First-principles data

## AsSe₂ (C2)
r2SCAN+D4 results
crystallographic density Dx: 4.75 g/cm^3
ΔE vs. competing phases: 13 meV per atom